C10H9ClN2O [P-1] / r²SCAN+rVV10 / C$_{44}$ 5.6 GPa / C$_{55}$ 7.0 GPa / C$_{66}$ 4.3 GPa / C$_{14}$ 0.0 GPa / C$_{15}$ -1.8 GPa / C$_{16}$ 1.6 GPa
Ba2InGaSe5 [Cmc21] / r²SCAN+rVV10 / electric field gradient V$_{zz}$ at In 3.53 ×10²¹ V/m² / (V$_{xx}$ − V$_{yy}$)/V$_{zz}$ at the In site 0.11 / In NQCC (absolute value) 65.9 MHz / highest nuclear quadrupole resonance frequency of indium 11.0 MHz / electric field gradient V$_{zz}$ at Ga -3.36 ×10²¹ V/m² / (V$_{xx}$ − V$_{yy}$)/V$_{zz}$ at the Ga site 0.72